DFT results

Calculations on breakdown of CH$_{2}$OH already adsorbed on molybdenum (321) into CH$_{2}$* and OH* with harmonic transition-state theory on RPBE//rev-vdW-DF2 yield a log₁₀ of the forward rate constant k$_{f}$ (s⁻¹) at 200 °C of 10.8, a log₁₀ of the forward rate constant k$_{f}$ (s⁻¹) at 300 °C of 11.2, a log₁₀ of the forward rate constant k$_{f}$ (s⁻¹) at 400 °C of 11.5 and a log10 of the reverse rate coefficient in s⁻¹ per surface site at 300 °C, for unit coverages of the reacting species of -4.5.

Calculations on the reaction Mo(CO)6 → Mo(CO)5* + CO* at a full inhibitor layer of ethanethiol (bound by EtSH → C2H5S* + ½ H2; 6.1 per nm²) on bare tungsten(110) (1.48 nm² cell, gas at 10 Pa) with transition-state theory on rev-vdW-DF2//r²SCAN+rVV10 (remark: not checked against measurements; the inhibitors move aside, over an unknown barrier; with estimated vibrations) yield a log10(net TOF / s⁻¹) at 150 °C, without competing reactions of -31.6, a log10(net TOF / s⁻¹) at 250 °C, without competing reactions of -26.1 and a log10(net TOF / s⁻¹) at 350 °C, without competing reactions of -22.3.

Calculations on a P$_{\mathrm{i}}$ center in sinoite (disilicon dinitride oxide) with r²SCAN with HSE06 band edges (remark: a lower state may be missing; such peaks were too low in GaN) yield a vertical emission energy for radiative hole capture by the -1 state of 2.41 eV.

Calculations on the recoil ejection of O from the surface of rearranged form of bare β-Ga2O3(010) (kick along the outward normal to the O atom, which has 2 O-Ga bonds to the surface and is outermost, 1.37 nm² cell at 0 K, one trajectory after a recoil of 8.276 eV) with r²SCAN molecular dynamics yield a normal component of the O kinetic energy after 5.54 fs of 6.92 eV, a normal component of the O kinetic energy after 11.92 fs of 4.51 eV, a normal component of the O kinetic energy after 19.72 fs of 2.89 eV, a normal component of the O kinetic energy after 28.7 fs of 1.97 eV, a normal component of the O kinetic energy after 40.56 fs of 1.18 eV and a normal component of the O kinetic energy after 53.91 fs of 0.72 eV.

Calculations on the gas-phase dissociative electron attachment e⁻ + Zr(MeCp)Me → ZrMe⁻ + MeCp with ωB97M-V//ωB97X-D3(BJ) (remark: not checked against measurements) yield a thermodynamic threshold (T = 0 K) of 3.81 eV.

Calculations on Co4 adsorbed on single-layer 1T-HfS$_{2}$ (lowest form found, unreacted with the surface) with r²SCAN+rVV10 (remark: this method missed its lab check; the flat form isn't level) yield an energy released per atom when isolated adatoms aggregate into the cluster (positive if exothermic) of -0.08 eV and an average binding energy per atom of the supported cluster, free-atom reference (positive = bound) of 3.47 eV.

Calculations on an O vacancy near the interface of amorphous HfO2 on amorphous In3GaZn2O8 (0.5 Å into the amorphous In3GaZn2O8 from interface 2, total charge +1, reaction: H in the O vacancy → the vacancy + H on a nearby anion) with r²SCAN + harmonic transition-state theory (remark: one path at one site in one model; may include a change elsewhere in the stack; the products have a lower arrangement; only H's modes are counted; no tunnelling; not checked against measurements) yield a k$_{H}$/k$_{D}$ for the reverse reaction at 125 °C of 3.9 and a k$_{H}$/k$_{D}$ for the reverse reaction at 400 °C of 2.3.

Calculations on the reaction Ru(chd)(CO)3 → Ru(chd)(CO)2* + CO* (Ru(chd)(CO)3 = tricarbonyl(1,3-cyclohexadiene)ruthenium) at a full inhibitor layer of (dimethylamino)trimethylsilane (bound by SiMe3(NMe2) → SiC5H14N* + ½ H2; 1.9 per nm²) on bare ruthenium(0001) (1.57 nm² cell) with optB88-vdW//r²SCAN+rVV10 (remark: not checked against measurements; the inhibitors move aside, over an unknown barrier) yield a ΔE$_{r}$ for forming the adsorbed products from the non-interacting reactants of -2.39 eV.